## Mg3Zn3S5Se [P1, no. 1], uniaxial [100] strain of +1.2%
PBEsol results
directional harmonic mean hole mass ⟨1/m_h*⟩⁻¹: 0.528 m₀
energy relative to the unstrained structure: 0.567 meV per atom
tension-positive uniaxial stress: 0.767 GPa